DFT results

At the r²SCAN level, CaNb2O4 in Pnma shows a formation enthalpy of -2.71 eV atom⁻¹.